trigonal Ga1 In2 P2 Sb1 (P3m1), under +4.5% shear between [0001] and [11-20]
functional: HSE06
remark: doubtful: the step to a band edge, which was taken from another method's bands, may not hold here
calculated bandgap: 0.00 eV

monoclinic Cu3 Ni3 Sn2 (Pm)
functional: r2SCAN
D(E) averaged from about 0.2 eV below to about 0.2 eV above EF: 0.458 states/eV per atom